First-principles data

Within harmonic transition-state theory on rev-vdW-DF2, the reaction step from Al(CH$_{3}$)$_{3}$F* and PtF$_{5}$* to Al(CH$_{3}$)$_{2}$F* and Pt(CH$_{3}$)F$_{5}$* on the Pt(111) facet (remark: this method missed its lab check on barriers; a bond is so stretched that an adsorbate may be little more than its pieces; a lower minimum lies just before the saddle; only an estimate, as no saddle converged) is found to have a log10 of the forward rate constant in s⁻¹ (200 °C, per site at unit coverages) of 1.7, a log10 of the forward rate constant in s⁻¹ (300 °C, per site at unit coverages) of 3.6 and a log10 of the forward rate constant in s⁻¹ (400 °C, per site at unit coverages) of 4.9.

Within r²SCAN+rVV10 on rev-vdW-DF2 geometries, an ordered monolayer of the phosphonic acid C6H7O3P (R-PO(OH)2 → RPO3H* + ½ H2, R = phenyl) on adsorbate-free TiC(100) (grafting density 3.57 molecules/nm², 1 per simulation cell) (remark: not checked against measurements) is found to have a reaction energy per molecule (from the uncoated surface and the gas, negative if favourable) of -2.25 eV and a work function of the uncoated surface of 4.57 eV.

Within ωB97X-D3(BJ), Nb(N(CH$_{3}$)$_{2}$)5(g) + HCl(g) → Nb(N(CH$_{3}$)$_{2}$)4Cl(g) + HN(CH$_{3}$)$_{2}$(g) is found to have a Nb-N distance (reacting bond in the first reactant) of 2.03 Å, a Nb-N Mayer bond order (reacting bond in the first reactant) of 0.93, a Hirshfeld charge on the Nb in the first reactant of 0.85 e, a H-Cl distance (reacting bond in the second reactant) of 1.28 Å and a H-Cl Mayer bond order (reacting bond in the second reactant) of 0.99.

The band of the in-plane vibration of H bonded to three Mo (the lower in wavenumber of 2 such; one mode per cell) at the reacting site after the step NH3 → NH2* + H* (NH3 dissociates at a bond to H) on Mo(110)-(2×1)-O with O in threefold hollows at half-monolayer coverage (cell area 1.1 nm²) was studied in r²SCAN+rVV10 (remark: not checked against measurements; the product may have lower forms), where its infrared intensity (per cell, field normal to the surface) equals 0.2 km/mol.

An O atom (bonded to 3 Ga; 2.76 Å from the defect) at interstitial H (charge -1; as H on metal; nearest metals In at 1.8 Å, In at 2.1 Å, Ga at 2.7 Å, In at 3.2 Å and Ga at 3.4 Å) in amorphous In-Ga-O with In:Ga = 1:1 was studied in HSE06 on r²SCAN geometries (remark: such values missed their lab check; a learned potential made the glass; usually not the lowest form at this charge; includes a lasting rearrangement of the glass), where its quadrupole coupling C_Q of ¹⁷O equals 6.15 MHz.

Within harmonic transition-state theory on optB88-vdW//rev-vdW-DF2, the reaction SiH2(CH3)2* → SiH2CH3* + CH3* on W(110) (remark: the same calculation in rev-vdW-DF2 missed its lab check on barriers; it probably has a faster way to split) is found to have a log10 of the forward rate constant in s⁻¹ (200 °C) of 8.2, a log10 of the forward rate constant in s⁻¹ (300 °C) of 9.1, a log10 of the forward rate constant in s⁻¹ (400 °C) of 9.7, a log10 of the backward rate constant in s⁻¹ (300 °C, per site at unit coverages) of 4.4 and a log10 of the reaction probability per collision from the gas (300 °C) of 0.0.

Within r²SCAN+rVV10//rev-vdW-DF2, atomic I on acac-precovered Rh(111) (1.9 acac/nm²) (1.57 nm² cell, acac: acetylacetonate) (remark: the same calculation in rev-vdW-DF2 missed its lab check on clean surfaces; the slab's lower magnetic state isn't used; the clean surface's cell may differ in width) is found to have a change in adsorption energy from the clean surface (positive if weaker) of 0.02 eV.

Within HSE06//r²SCAN+rVV10, the reaction Br(g) → Br(surface) on initially unpassivated GaAs(110) with bromine adsorbed to an areal density of 5.9 atoms/nm² (1.35 nm² surface cell) (remark: r2SCAN+rVV10 missed its lab check on metals; a rebuilt layer, which a real surface needn't reach) is found to have a mean reaction energy (from zero up to this coverage) of -2.60 eV.

Within rev-vdW-DF2, c-[CCHCH(O)CHCH]* + O* → c-[CCCHCH(O)CH]* + OH* on Ir(100) is found to have a C-H distance in the transition state (breaking bond) of 1.39 Å, a H-O distance in the transition state (forming bond) of 1.43 Å, a magnitude of the transition state's imaginary frequency (rigid slab) of 1589 cm-1, a net Bader charge on the adsorbate in the transition state of -1.49 e and a zero-point correction to the forward barrier of -0.14 eV.

Within rev-vdW-DF2, the conversion of adsorbed Al(C$_{2}$H$_{5}$)$_{3}$ and adsorbed NiCl$_{2}$ into adsorbed Al(C$_{2}$H$_{5}$)$_{3}$Cl and adsorbed NiCl on Al-terminated NiAl(100) (remark: this method puts whole depositions too far uphill) is found to have a reaction energy (each species adsorbed separately) of -0.05 eV.

Within HSE06 ΔSCF on r²SCAN+rVV10 geometries, an N atom (in C12H33HfN4; bonded to 2 C and Hf; N-C 1.47 Å, N-Hf 2.11 Å) of reacted Hf(NEtMe)4 (turned into C12H33HfN4 (with H from the slab, on O)) on hydroxylated bixbyite In2O3(111), with 3.4 bridging OH per nm² (coverage 0.56 per nm²) (remark: its lab check passed, but had no case like this; other products may be lower) is found to have a core-level N 1s binding energy (from the vacuum level of the adsorbate-free surface, calibrated to one measured line) of 402.64 eV.

One impact of a neutral 25 eV Kr atom on free monolayer of h-BN (incident along the normal, on a line that passes 0.71 Å from B at the top and 0.73 Å from N at the top, slab at 0 K, at the moment of the greatest force on the projectile) was studied in r2SCAN (remark: not checked against measurements; one trajectory, not a mean), where its potential energy (relative to the slab at rest and the projectile far away) equals 9.05 eV.

a single W adatom on bare C54-TiSi2(001) (before reaction with the surface) was studied in RPBE (remark: the same calculation in r2SCAN+rVV10 missed its lab check; rests on an intact structure that is metastable against reacting with the surface; the thin slab distorts; the surface is metastable, as it has a lower form), where its binding energy against the free atom (positive if bound) equals 4.75 eV.

Within HSE06, the point defect Ba$_{\mathrm{B}}$ in cubic boron monoarsenide in No. 216 is found to have a distance from the Ba atom to its nearest neighbour, As (charge +1) of 2.57 Å, a displacement of the Ba atom from the lattice site (charge +1) of 0.94 Å, a distance from the Ba atom to its nearest neighbour, As (charge 0) of 2.62 Å, a displacement of the Ba atom from the lattice site (charge 0) of 0.93 Å, a distance from the Ba atom to its nearest neighbour, As (charge -1) of 2.68 Å and a displacement of the Ba atom from the lattice site (charge -1) of 0.92 Å.

The point defect Ag$_{\mathrm{Ge}}$ in rutile germanium(IV) oxide (charge -1, spin 1, about D2h symmetry, nucleus: Ge with 6 O at 1.82 to 1.93 Å, 2.91 Å from the atom with the most spin, mean of 2 alike) was studied in PBEsol on HSE06 geometries (remark: the isotropic part lacks core polarization), where its isotropic ⁷³Ge hyperfine coupling a equals 4.21 MHz and its axial ⁷³Ge hyperfine coupling b (A∥ = a + 2b) equals -0.13 MHz.

SiH2(NHtBu)2 adsorbed on fluorinated bixbyite Y2O3(111), with 3.1 bridging F per nm² (coverage 0.52 per nm², intact) was studied in r²SCAN+rVV10, where its shortest bond from adsorbate N to surface Y equals 2.54 Å, its shortest bond from adsorbate H to surface Y equals 2.34 Å, its shortest bond from adsorbate Si to surface O equals 1.72 Å, its largest change in Si-N bond length on adsorption equals 0.109 Å, its largest change in Si-H bond length on adsorption equals 0.098 Å and its largest change in C-N bond length on adsorption equals 0.023 Å.

The reaction Co* + 2 Cl* + HCOOH(g) → CoCl(HCOO)(g) + HCl(g) at the added Co atom (originally bonded to 4 Cl) on CoCl$_{2}$(10-14) with a single extra CoCl$_{2}$ formula unit (1.49 nm² surface cell) was studied in rev-vdW-DF2//r²SCAN+rVV10 (remark: r2SCAN+rVV10 missed its lab check on which materials etch; its electronic state is in doubt), where its overall reaction energy per atom removed equals 1.60 eV.

Within r2SCAN, interstitial B at the metastable form of the coincidence interface of Si-terminated NiSi2(111) with N-terminated TiN(111) (interfacial solute density of one atom per 0.88 nm², 7:12 surface cells in coincidence at 10.9°, TiN side strained by -2.8% and -2.8%) (remark: this method missed its lab check; an idealized interface, with no sites tried inside the TiN; the clean interface may be only metastable; the conductor would break within itself first; the fracture surfaces are metastable) is found to have a Rice-Wang change in the work of separation per solute atom (negative if embrittling) (solute on the TiN fracture surface) of -2.58 eV and a change in the work of separation per area (solute on the TiN fracture surface) of -0.47 J/m².

Within r²SCAN on r²SCAN+rVV10 geometries, an O atom (bonded to O, and to As of the surface) of intact adsorbed O3 on pristine In$_{0.5}$Ga$_{0.5}$As (110) facet (θ = 0.69 nm⁻²) (remark: the alloy is an ordered stand-in; at best metastable, as a reacted form is lower) is found to have a Bader charge of O (ground state) of -0.53 e.

A surface O atom (bonded to 2 La, and to Hf of the adsorbate; 0.2 Å below the adsorbate-free surface's top heavy atom) beside the adsorbed product of the step O-H* + Hf(NEtMe)4 → O-Hf(NEtMe)3* + HNEtMe on hydroxylated (0001) slab of hexagonal La$_{2}$O$_{3}$ (OH coverage: 10.0 nm⁻²) (θ = 0.83 nm⁻²) was studied in r²SCAN+rVV10 (remark: one of several forms of this termination; the surface is metastable, as it has a lower form; the product may have lower forms), where its bond length O-La equals 2.50 Å and its bond length O-Hf (to the adsorbate) equals 1.94 Å.

An O atom (bonded to 4 In; 2.54 Å from the defect) at an O vacancy with one H 2.0 Å away (charge -1; as H on metal; the missing O was bonded to 3 In and 1 Zn; the metals nearest to the vacant site are Zn at 1.5 Å, In at 2.0 Å, In at 2.3 Å, In at 2.8 Å and In at 3.0 Å) in amorphous In-Zn-O with In:Zn = 1:1 was studied in r2SCAN (remark: such values missed their lab check; a learned potential made the glass; it may ionize in a larger cell; metals trap two of the electrons, and in HSE06 such forms are almost never as stable as charge +1; the sign means little, as η is near 1), where its quadrupole coupling C_Q of ¹⁷O equals -2.18 MHz and its field-gradient asymmetry η equals 0.93.

Within transition-state theory on r²SCAN+rVV10, the etch step (*C)2CF2 + H(g) → (*C)CHF2 + *C• (H• breaking the C-C back bond; once the site has reacted with 1 F2) on diamond(100)-(2×1):F, one F on each dimer atom (1.01 nm² surface cell) (remark: this method missed its lab check on barriers; semilocal DFT tends to lower or remove radicals' barriers) is found to have a log10 of the rate of crossing the barrier in s⁻¹ (from the gas at 1 Torr, per free site, 25 °C) of -19.8, a log10 of the rate of crossing the barrier in s⁻¹ (from the gas at 1 Torr, per free site, 250 °C) of -9.2 and a log10 of the rate of crossing the barrier in s⁻¹ (from the gas at 1 Torr, per free site, 600 °C) of -3.6.

The band of the Si-Cl stretch of Cl bonded to Si (one mode per cell) at the reacting site before the step Cl* + H* → HCl(g) (at the two atoms of one dimer (Si-Cl and C-H)) on otherwise clean Si(001)-2×1 (2.4 nm² cell) was studied in PBEsol, where its mean length of the stretching bonds equals 2.080 Å.

Within HSE06 on r²SCAN+rVV10 geometries, tetragonal (P42/nmc) Hf0.5Zr0.5O2 with Al on 12.5% of the cation sites and compensating vacancies on 3.12% of the O sites (clamped to the polar phase's (111) plane at -2% biaxial strain, in its own lowest orientation, one quasi-random Hf14Zr14Al4O62 cell) (remark: the same calculation in r2SCAN+rVV10 missed its lab check; the monoclinic phase is strongly distorted; the tetragonal cell is distorted, and is tetragonal only on average) is found to have an energy relative to the monoclinic film of -22.5 meV per formula unit.

V_O+H+F near the interface of amorphous HfO$_{2}$ on amorphous InGaZnO$_{4}$ (z = 0.0 Å into amorphous HfO$_{2}$, with z = 0 at interface 1) was studied in r2SCAN (remark: one site in one model; shallow levels aren't counted), where its stable charge across the gap of amorphous InGaZnO4 equals 2 e.

Within r2SCAN, the bound Cl–vacancy pair, with the vacancy on the Co site, in CoSi (cobalt monosilicide) in No. 198 (Cl adjacent to 5 Si and 2 Co, including the cost of creating the Co vacancy, relative to gas-phase Cl$_{2}$ and pure cobalt) (remark: not checked against measurements) is found to have a solution energy (without zero-point energy) of 6.49 eV and a solution energy (with zero-point energy) of 6.52 eV.

The point defect Li$_{\mathrm{Hf}}$ in HfZrO$_{4}$ (hafnium zirconate) in No. 2 (atomically ordered alloy) was studied in HSE06, where its distance from the Li atom to its nearest neighbour, O (charge +1) equals 1.90 Å, its displacement of the Li atom from the lattice site (charge +1) equals 0.79 Å, its distance from the Li atom to its nearest neighbour, O (charge 0) equals 1.91 Å, its displacement of the Li atom from the lattice site (charge 0) equals 0.54 Å, its distance from the Li atom to its nearest neighbour, O (charge -1) equals 1.96 Å and its displacement of the Li atom from the lattice site (charge -1) equals 0.33 Å.

Within PBEsol ΔSCF on r²SCAN+rVV10 geometries, a C atom (bonded to 3 H and Pt, and to Ta of the surface) of intact adsorbed Pt(MeCp)Me3 on TaN(100) (cubic, clean, distorted) (θ = 0.65 nm⁻²) (remark: not checked against measurements; the thin slab distorts; the surface is metastable, as it has a lower form; partly dissociated, with a bond stretched by over 18%; the slab is probably too thin, so it may be 0.4 eV off) is found to have a core-level C 1s binding-energy shift (relative to C bonded to 3 H and Pt in gaseous Pt(MeCp)Me3, after adding the adsorbate-free surface's work function) of -1.85 eV.

Within PBEsol on HSE06 geometries, the point defect Ir$_{\mathrm{Zr}}$ in monoclinic zirconium(IV) oxide (charge -2, spin 1/2, about C1 symmetry, nucleus: O with 1 Ir at 1.99 Å and 3 Zr at 2.12 to 2.28 Å, 1.99 Å from the atom with the most spin) (remark: this charge is never the stable one) is found to have an isotropic ¹⁷O hyperfine coupling a of -2.24 MHz, an axial ¹⁷O hyperfine coupling b (A∥ = a + 2b) of -10.9 MHz, a quadrupole coupling eQVzz/h of ¹⁷O of -2.53 MHz and a net spin on the atom (in its Voronoi cell) of 0.076 electrons.

The point defect Cd$_{\mathrm{Al}}$ in NbAl$_{3}$ (niobium trialuminide) in No. 139 (energetically preferred site among the inequivalent ones) was studied in r2SCAN (remark: not checked against measurements), where its solution energy (against bulk Cd and bulk Al) equals 1.28 eV.

Within r²SCAN+rVV10//rev-vdW-DF2, Cu(vtms) adsorbed on Al/Cu-terminated η2-CuAl(001) (axes b < c < a) (vtms: vinyltrimethylsilane, SiC5H12) (remark: the same calculation in rev-vdW-DF2 missed its lab check) is found to have a formation energy (against Cu(s), CH4(g), SiH4(g) and H2(g)) of 2.39 eV.

Mn-doped InAs (F-43m, 5.6×10²⁰ cm⁻³, 3.12% of In sites substituted) (periodic doping, neutral charge state, lattice vectors held at pristine r2SCAN+rVV10 values, SOC off) was studied in r2SCAN (remark: not checked against measurements; one dopant per cell can't show mixed charge states), where its number of free holes per dopant equals 1.